formula & case & functional & remark & sole stable charge state within the Si$_{0.5}$Ge$_{0.5}$ band gap [e] \\
\hline
Si dangling bond (backed by two Si and one Ge) with added F near the interface of HfO2/SiO2 on Si0.5Ge0.5(001) strained to Si & 0.6 Å below interface 1 on the Si$_{0.5}$Ge$_{0.5}$ side, top SiO$_{2}$/Si$_{0.5}$Ge$_{0.5}$(001) interface & r2SCAN & one site in one model; shallow levels aren't counted; a lower structure may be missing & 0.00 \\
O vacancy near the interface of SiO$_{2}$ on Si-strained Si$_{0.5}$Ge$_{0.5}$(001) & d = 4.5 Å from interface 2 into a-SiO$_{2}$, local coordination 2 × Si & HISS & one site in one model; shallow levels aren't counted & 0.00 \\